DFT results

trigonal Bi1 F6 Hg1 Li1 in P3, #143 by vdW-DF3-opt1 => reciprocal of the direction-averaged inverse hole effective mass 1.837 m_e